DFT results

Formula; Space group; Method; Heat of formation [eV atom⁻¹]; experiment
potassium thallium fluoride K₃TlF₄; Fmm2; r²SCAN; -2.6; -
sodium tin nitride NaSnN; P6₃mc; optB86b-vdW; -0.2; -
barium tantalum oxynitride; P3₁; r²SCAN; -2.7; -
sodium carbonate; C2/c; r²SCAN; -1.9; Na2CO3 (C2/m): formation enthalpy -1131 kJ/mol, or -1.954 eV/atom (298 K)